Relaxed structures from a DFT study of these cases:
- Nb in place of one Rh atom in the top plane of the stepped Rh(211) surface
- Nb in place of one Rh atom 0.7 Å below the stepped Rh(211) surface
- Nb in place of one Rh atom 2.2 Å below the stepped Rh(211) surface
- Nb in place of one Rh atom 4.5 Å below the stepped Rh(211) surface

They can include metastable forms, forms that only their symmetry keeps from distorting, and reference structures, such as a clean host or a free molecule. Many lattices were held, and may come from another functional. Learned potentials proposed many of the starting structures, and made any amorphous part.

A slab (1 Nb and 55 Rh atoms), relaxed in rev-vdW-DF2 with the first 16 atoms held:
56
Lattice="8.5123 0 0 -1.7025 8.3403 0 0 0 23.6" pbc="T T F"
Rh 4.256 1.738 5.5
Rh 5.959 3.823 5.5
Rh -0.851 5.908 5.5
Rh 0.851 7.993 5.5
Rh 6.81 1.39 6.277
Rh 0 3.475 6.277
Rh 1.702 5.56 6.277
Rh 3.405 7.645 6.277
Rh 0.851 1.042 7.054
Rh 2.554 3.128 7.054
Rh 4.256 5.213 7.054
Rh 5.959 7.298 7.054
Rh 3.405 0.695 7.831
Rh 5.107 2.78 7.831
Rh 6.81 4.865 7.831
Rh 0 6.95 7.831
Rh 5.977 0.337 8.578
Rh 7.675 2.417 8.578
Rh 0.87 4.506 8.575
Rh 2.569 6.587 8.575
Rh 1.714 2.075 9.376
Rh 3.416 4.161 9.384
Rh 5.119 6.246 9.376
Rh -1.694 8.334 9.381
Rh 4.265 1.729 10.144
Rh 5.969 3.816 10.144
Rh -0.847 5.904 10.139
Rh 0.856 7.989 10.139
Rh 6.812 1.389 10.9
Rh 0.012 3.484 10.878
Rh 1.709 5.555 10.904
Rh 3.398 7.632 10.878
Rh 0.846 1.041 11.698
Rh 2.547 3.123 11.706
Rh 4.259 5.22 11.706
Rh 5.959 7.304 11.698
Rh 0.006 6.946 12.44
Rh 3.394 0.699 12.451
Rh 5.104 2.783 12.458
Rh 6.803 4.875 12.451
Rh 5.973 0.349 13.25
Rh 7.662 2.418 13.25
Rh 0.858 4.508 13.209
Rh 2.565 6.598 13.209
Rh 8.51 0.002 14.134
Rh 1.682 2.082 14.058
Rh 3.415 4.162 14.068
Rh 5.106 6.276 14.058
Rh -0.86 5.9 14.736
Rh 0.857 8.003 14.736
Rh 4.271 1.756 14.751
Rh 5.944 3.804 14.751
Nb 6.85 1.358 15.451
Rh -0.036 3.512 15.482
Rh 1.67 5.586 15.461
Rh 3.362 7.673 15.482

A slab (1 Nb and 55 Rh atoms), relaxed in rev-vdW-DF2 with the first 16 atoms held:
56
Lattice="8.5123 0 0 -1.7025 8.3403 0 0 0 23.6" pbc="T T F"
Rh 4.256 1.738 5.5
Rh 5.959 3.823 5.5
Rh -0.851 5.908 5.5
Rh 0.851 7.993 5.5
Rh 6.81 1.39 6.277
Rh 0 3.475 6.277
Rh 1.702 5.56 6.277
Rh 3.405 7.645 6.277
Rh 0.851 1.042 7.054
Rh 2.554 3.128 7.054
Rh 4.256 5.213 7.054
Rh 5.959 7.298 7.054
Rh 3.405 0.695 7.831
Rh 5.107 2.78 7.831
Rh 6.81 4.865 7.831
Rh 0 6.95 7.831
Rh 5.973 0.336 8.584
Rh 7.68 2.414 8.582
Rh 0.87 4.502 8.586
Rh 2.575 6.588 8.583
Rh 1.716 2.075 9.382
Rh 3.417 4.159 9.382
Rh 5.114 6.249 9.376
Rh -1.695 8.335 9.376
Rh 5.975 3.828 10.116
Rh -0.841 5.9 10.135
Rh 0.85 7.976 10.116
Rh 4.261 1.733 10.151
Rh 6.809 1.385 10.911
Rh -0.003 3.47 10.912
Rh 1.707 5.564 10.912
Rh 3.409 7.648 10.911
Rh 0.849 1.044 11.698
Rh 2.553 3.128 11.711
Rh 4.255 5.215 11.698
Rh 5.978 7.282 11.684
Rh 6.798 4.868 12.438
Rh -0.006 6.961 12.438
Rh 3.404 0.712 12.495
Rh 5.091 2.778 12.495
Rh 5.969 0.339 13.234
Rh 7.648 2.424 13.231
Rh 0.859 4.511 13.226
Rh 2.56 6.617 13.231
Rh 5.129 6.241 14.041
Rh -1.685 8.322 14.041
Rh 1.701 2.094 14.061
Rh 3.396 4.169 14.061
Rh -0.854 5.91 14.747
Nb 4.297 1.704 14.773
Rh 5.974 3.832 14.76
Rh 0.845 7.976 14.76
Rh 6.782 1.428 15.493
Rh -0.029 3.518 15.471
Rh 1.655 5.58 15.471
Rh 3.362 7.665 15.493

A slab (1 Nb and 55 Rh atoms), relaxed in rev-vdW-DF2 with the first 16 atoms held:
56
Lattice="8.5123 0 0 -1.7025 8.3403 0 0 0 23.6" pbc="T T F"
Rh 4.256 1.738 5.5
Rh 5.959 3.823 5.5
Rh -0.851 5.908 5.5
Rh 0.851 7.993 5.5
Rh 6.81 1.39 6.277
Rh 0 3.475 6.277
Rh 1.702 5.56 6.277
Rh 3.405 7.645 6.277
Rh 0.851 1.042 7.054
Rh 2.554 3.128 7.054
Rh 4.256 5.213 7.054
Rh 5.959 7.298 7.054
Rh 3.405 0.695 7.831
Rh 5.107 2.78 7.831
Rh 6.81 4.865 7.831
Rh 0 6.95 7.831
Rh 5.977 0.332 8.585
Rh 7.684 2.421 8.56
Rh 0.872 4.501 8.586
Rh 2.569 6.583 8.56
Rh 1.713 2.071 9.382
Rh 3.42 4.163 9.382
Rh 5.122 6.249 9.379
Rh -1.693 8.327 9.379
Rh 4.272 1.725 10.147
Rh 5.967 3.816 10.145
Rh -0.825 5.887 10.131
Rh 0.859 7.986 10.145
Rh 6.812 1.388 10.906
Rh 0.005 3.469 10.912
Rh 1.71 5.556 10.912
Rh 3.407 7.643 10.906
Rh 0.824 1.04 11.694
Rh 2.553 3.128 11.701
Rh 4.253 5.24 11.694
Rh 5.954 7.302 11.717
Rh 6.803 4.868 12.448
Rh -0.005 6.957 12.448
Rh 3.403 0.7 12.462
Rh 5.102 2.78 12.462
Rh 7.671 2.408 13.231
Rh 0.865 4.507 13.224
Rh 2.58 6.598 13.231
Nb 5.947 0.357 13.317
Rh 1.708 2.065 14.052
Rh 3.426 4.169 14.052
Rh 5.131 6.224 14.061
Rh -1.667 8.323 14.061
Rh -0.845 5.903 14.723
Rh 4.244 1.747 14.789
Rh 5.975 3.782 14.76
Rh 0.894 7.985 14.76
Rh 6.793 1.416 15.502
Rh -0.011 3.513 15.458
Rh 1.663 5.563 15.458
Rh 3.376 7.657 15.502

A slab (1 Nb and 55 Rh atoms), relaxed in rev-vdW-DF2 with the first 16 atoms held:
56
Lattice="8.5123 0 0 -1.7025 8.3403 0 0 0 23.6" pbc="T T F"
Rh 4.256 1.738 5.5
Rh 5.959 3.823 5.5
Rh -0.851 5.908 5.5
Rh 0.851 7.993 5.5
Rh 6.81 1.39 6.277
Rh 0 3.475 6.277
Rh 1.702 5.56 6.277
Rh 3.405 7.645 6.277
Rh 0.851 1.042 7.054
Rh 2.554 3.128 7.054
Rh 4.256 5.213 7.054
Rh 5.959 7.298 7.054
Rh 3.405 0.695 7.831
Rh 5.107 2.78 7.831
Rh 6.81 4.865 7.831
Rh 0 6.95 7.831
Rh 5.978 0.342 8.596
Rh 7.67 2.415 8.596
Rh 0.866 4.505 8.58
Rh 2.569 6.591 8.58
Rh 1.687 2.08 9.379
Rh 3.41 4.166 9.39
Rh 5.109 6.271 9.379
Rh -1.695 8.334 9.388
Rh -0.847 5.901 10.15
Rh 0.858 7.99 10.15
Rh 4.256 1.733 10.151
Rh 5.963 3.823 10.151
Nb 6.806 1.393 10.919
Rh 0.009 3.479 10.919
Rh 1.705 5.558 10.918
Rh 3.403 7.636 10.919
Rh 0.852 1.041 11.713
Rh 2.556 3.129 11.718
Rh 4.256 5.211 11.718
Rh 5.96 7.298 11.713
Rh 3.426 0.699 12.471
Rh 5.101 2.785 12.47
Rh 6.81 4.844 12.471
Rh -0.006 6.955 12.457
Rh 5.983 0.342 13.249
Rh 7.671 2.409 13.249
Rh 0.867 4.503 13.242
Rh 2.571 6.59 13.242
Rh 1.718 2.077 14.081
Rh 3.404 4.171 14.117
Rh 5.118 6.242 14.081
Rh -1.697 8.335 14.079
Rh -0.854 5.908 14.744
Rh 0.85 7.995 14.744
Rh 4.261 1.734 14.767
Rh 5.963 3.818 14.767
Rh 6.778 1.416 15.489
Rh -0.012 3.532 15.503
Rh 1.658 5.596 15.481
Rh 3.346 7.646 15.503
